GGA-PBEsol predicts that a (100) film of Fe3Ir8 (approximately 8 Å thick, {510} in cubic notation) has a DOS within ~0.2 eV of E_F of 1.310 states/eV per atom, a spin polarisation in the vicinity of the Fermi level of -1.48 % and a maximum spin magnetic moment on a single atom of 2.763 μ_B.

GGA-PBEsol predicts that Hf3GaC (Cmcm) has a DOS within ~0.4 eV of E_F of 0.561 states/eV per atom, a G_VRH of 104.6 GPa, an isotropic Young's modulus in the Voigt–Reuss–Hill (VRH) scheme of 256.4 GPa and a Poisson's ratio ν_H in the Hill approximation of 0.226.

r²SCAN predicts that the (010) surface of Ga5NPAs3 (Cm) (thickness t = 3.8 Å) has a calculated bandgap energy of 2.36 eV.

r²SCAN+rVV10 gives Mo8C3P (P422) a DOS within ~0.4 eV of E_F of 0.640 states/eV per atom.